## single Ir adatom on the Ir_0.75Zr_0.25 surface alloy on Ir(111) (alloyed in the top layer only)
r²SCAN+rVV10 results
remark: this method missed its lab check on metal adatoms; functionals disagree on its spin; the added element's arrangement is assumed
E_ads (vs. isolated atom, negative = bound): -5.888 eV

## molybdenum adatom on niobium (100)
r²SCAN+rVV10 results
remark: this method missed its lab check on metal adatoms
E_ads (vs. isolated atom, negative = bound): -5.753 eV

## single Ru adatom on Cu(111) with Zr in a quarter of its top layer
r²SCAN+rVV10 results
remark: this method missed its lab check on metal adatoms; the adatom is metastable, as it's lower once it enters or rearranges the surface; the added element's arrangement is assumed
E_ads (vs. isolated atom, negative = bound): -5.175 eV

## single Cr adatom on clean TiN(100)
rev-vdW-DF2 results
remark: the same calculation in r2SCAN+rVV10 missed its lab check on metal adatoms; the program warned about an electronic state
E_ads (vs. isolated atom, negative = bound): -1.581 eV

## lone Rh adatom on Rh(111) capped with one pseudomorphic Ru monolayer
r²SCAN+rVV10 results
remark: this method missed its lab check on metal adatoms; the program warned about an electronic state; the slab's magnetism may be an artefact; the added element's arrangement is assumed
E_ads (vs. isolated atom, negative = bound): -5.143 eV

## single Cu adatom on W(110) with Bi in a quarter of its top layer
RPBE results
remark: the same calculation in r2SCAN+rVV10 missed its lab check on metal adatoms; the adatom is metastable, as it's lower once it enters or rearranges the surface; the added element's arrangement is assumed
E_ads (vs. isolated atom, negative = bound): -2.637 eV

## magnesium adatom on molybdenum (110)
r²SCAN+rVV10 results
remark: this method missed its lab check on metal adatoms
E_ads (vs. isolated atom, negative = bound): -2.307 eV

## a single Ru adatom on Ru(0001) with Cu in a quarter of its top layer
RPBE results
remark: the same calculation in r2SCAN+rVV10 missed its lab check on metal adatoms; the added element's arrangement is assumed
E_ads (vs. isolated atom, negative = bound): -5.079 eV

## single Cu adatom on Ta(110) with Sb in a quarter of its top layer
PBEsol results
remark: the same calculation in r2SCAN+rVV10 missed its lab check on metal adatoms; probably depends on the cell's size; the added element's arrangement is assumed
E_ads (vs. isolated atom, negative = bound): -3.652 eV

## single Ni adatom on H-terminated Si(111) (one H per surface Si atom)
PBEsol results
remark: the same calculation in r2SCAN+rVV10 missed its lab check on metal adatoms; the adatom is metastable, as it's lower once it enters or rearranges the surface; it lies within the top layers, so is no ordinary adatom
E_ads (vs. isolated atom, negative = bound): -4.909 eV

## single Mo adatom on clean RuAl(110)
RPBE results
remark: the same calculation in r2SCAN+rVV10 missed its lab check on metal adatoms
E_ads (vs. isolated atom, negative = bound): -4.249 eV

## a single Co adatom on Co(10-10)
RPBE results
remark: the same calculation in r2SCAN+rVV10 missed its lab check on metal adatoms
E_ads (vs. isolated atom, negative = bound): -3.707 eV